Calculations on RbMnF4 (P21/c) with r2SCAN+U yield a ratio of bulk modulus to shear modulus of 1.92, a longitudinal elastic wave velocity (vl) of 4.26 km/s, a transverse wave speed cT of 2.36 km/s, a mean sound velocity vm of 2.63 km/s, a Debye temperature (ΘD) of 315 K and a κph,min of 0.81 W m⁻¹ K⁻¹.
Calculations on triclinic FeVO4 (P-1) with r2SCAN+U yield a ratio of bulk modulus to shear modulus of 2.24, a longitudinal elastic wave velocity (vl) of 6.53 km/s, a transverse wave speed cT of 3.46 km/s, a mean sound velocity vm of 3.86 km/s, a Debye temperature (ΘD) of 489 K and a κph,min of 1.4 W m⁻¹ K⁻¹.
Calculations on C₁₂H₈AgN₃O₃S (#2) with r2SCAN+rVV10 yield a ratio of bulk modulus to shear modulus of 3.79, a longitudinal elastic wave velocity (vl) of 3.27 km/s, a transverse wave speed cT of 1.45 km/s, a mean sound velocity vm of 1.63 km/s, a Debye temperature (ΘD) of 223 K and a κph,min of 0.72 W m⁻¹ K⁻¹.
Calculations on C2H8NCl (P21/m) with r2SCAN+rVV10 yield a ratio of bulk modulus to shear modulus of 1.89, a longitudinal elastic wave velocity (vl) of 4.44 km/s, a transverse wave speed cT of 2.48 km/s, a mean sound velocity vm of 2.76 km/s, a Debye temperature (ΘD) of 401 K and a κph,min of 1.2 W m⁻¹ K⁻¹.
Calculations on BaGe₂Ni (#166) with r2SCAN (remark: metallic, and in good metals electrons carry most of the heat) yield a ratio of bulk modulus to shear modulus of 1.97, a longitudinal elastic wave velocity (vl) of 4.33 km/s, a transverse wave speed cT of 2.38 km/s, a mean sound velocity vm of 2.66 km/s, a Debye temperature (ΘD) of 282 K and a κph,min of 0.64 W m⁻¹ K⁻¹.
With r2SCAN+rVV10, we obtain for Al2Te5 (C2/m) a ratio of bulk modulus to shear modulus of 1.47, a longitudinal elastic wave velocity (vl) of 2.74 km/s, a transverse wave speed cT of 1.63 km/s, a mean sound velocity vm of 1.81 km/s, a Debye temperature (ΘD) of 169 K and a κph,min of 0.33 W m⁻¹ K⁻¹.
With r2SCAN, we obtain for Au₃Ho (#59) (remark: metallic, and in good metals electrons carry most of the heat) a ratio of bulk modulus to shear modulus of 3.74, a longitudinal elastic wave velocity (vl) of 3.15 km/s, a transverse wave speed cT of 1.40 km/s, a mean sound velocity vm of 1.58 km/s, a Debye temperature (ΘD) of 175 K and a κph,min of 0.46 W m⁻¹ K⁻¹.
Calculations on Ag₄Pd₂Sr₃ (#12) with r2SCAN (remark: metallic, and in good metals electrons carry most of the heat) yield a ratio of bulk modulus to shear modulus of 2.68, a longitudinal elastic wave velocity (vl) of 3.30 km/s, a transverse wave speed cT of 1.65 km/s, a mean sound velocity vm of 1.85 km/s, a Debye temperature (ΘD) of 187 K and a κph,min of 0.43 W m⁻¹ K⁻¹.
Calculations on GdO₃V (#2) with r2SCAN+U yield a ratio of bulk modulus to shear modulus of 2.75, a longitudinal elastic wave velocity (vl) of 5.94 km/s, a transverse wave speed cT of 2.94 km/s, a mean sound velocity vm of 3.30 km/s, a Debye temperature (ΘD) of 423 K and a κph,min of 1.2 W m⁻¹ K⁻¹.
Calculations on kröhnkite-type Na₂Cd(SeO₄)₂·2H₂O with r2SCAN yield a ratio of bulk modulus to shear modulus of 2.11, a longitudinal elastic wave velocity (vl) of 4.20 km/s, a transverse wave speed cT of 2.26 km/s, a mean sound velocity vm of 2.52 km/s, a Debye temperature (ΘD) of 332 K and a κph,min of 0.95 W m⁻¹ K⁻¹.
With r2SCAN+U, we obtain for CrO₈P₂Ti (#1) a ratio of bulk modulus to shear modulus of 2.41, a longitudinal elastic wave velocity (vl) of 8.03 km/s, a transverse wave speed cT of 4.15 km/s, a mean sound velocity vm of 4.65 km/s, a Debye temperature (ΘD) of 599 K and a κph,min of 1.7 W m⁻¹ K⁻¹.
With r2SCAN+rVV10, we obtain for AlGa₂Sb₃ (#119) a ratio of bulk modulus to shear modulus of 1.67, a longitudinal elastic wave velocity (vl) of 4.45 km/s, a transverse wave speed cT of 2.57 km/s, a mean sound velocity vm of 2.85 km/s, a Debye temperature (ΘD) of 277 K and a κph,min of 0.57 W m⁻¹ K⁻¹.